SevenNet-l3i5 (machine-learned potential) gives rhombohedral Li3PS3 [R3m] an elastic constant C44 of 5.48 GPa, a Poisson's ratio (Voigt–Reuss–Hill average) of 0.367, a longitudinal sound velocity vl (polycrystalline) of 4.161 km s⁻¹, an aggregate shear-wave velocity VS of 1.910 km s⁻¹ and a Debye temperature from elastic constants of 243.2 K.

revTPSS gives orthorhombic perovskite KNbO3 (under biaxial strain of -1.2% in the (001) plane) an energy relative to the unstrained structure of 4.343 meV atom⁻¹ and an average in-plane stress (tensile positive) of -4.014 GPa.

SevenNet-l3i5 (machine-learned potential) gives Ga5In2As4Sb3 [R3m] (remark: without LO-TO splitting) a highest-frequency Γ mode without LO–TO splitting of 220 1/cm.

DFT-r2SCAN predicts that monoclinic Ag2CO3 has a Voigt–Reuss–Hill shear modulus of 17.13 GPa, a modulus of elasticity (Hill average) of 47.34 GPa, a Poisson's ratio (Voigt–Reuss–Hill average) of 0.382, a longitudinal sound velocity vl (polycrystalline) of 3.830 km s⁻¹ and an aggregate shear-wave velocity VS of 1.676 km s⁻¹.

DFT-r2SCAN gives RbC2O2 [C2/m] (remark: doubtful: it relaxed to a cell whose proportions differ from the given one's by over 8%) an εs of 5.5.

PET-OMat-S (machine-learned potential) predicts that cubic TaNb2Ru [F-43m] has a formation energy per atom of -0.22 eV per atom.

DFT-HSE06 gives Ag2CdGeS4 [I-4] (+0.75% biaxial strain in the (001) plane) an average volume per atom of 23.4 Å³/atom.

r2SCAN+SOC gives RhPtAl2 [I4/mmm] an average volume per atom of 13.8 Å³/atom.

DFT-r2SCAN predicts that LaNiCuZn [R3m] (on the lattice of YNiCuZn) has a density of states N(E) averaged over approximately EF ± 0.2 eV of 0.625 states/eV per atom, a Fermi velocity averaged over the Fermi surface of 4.393 10⁵ m/s, an isotropically averaged Drude plasma energy of 4.730 eV, an ωp (basal plane) of 5.283 eV, an intraband plasma energy for polarisation parallel to the c axis of 3.363 eV and a ρ0λ averaged over transport directions of 11.82 10⁻¹⁶ Ω m².

DFT-HSE06 gives tetragonal Li2BeSnSe4 [I-4] a calculated band-gap energy of 2.84 eV.

DFT-HSE06 gives MoZn5 [Cmmm] a lowest q = 0 optical phonon frequency ν_opt (minus sign if imaginary) of 111.9 1/cm.

PET-MAD-S 1.6 (machine-learned potential) predicts that eta-Ti3N2 (pressurized to 4.5 GPa) has a lowest q = 0 optical phonon frequency ν_opt (minus sign if imaginary) of 173.3 1/cm.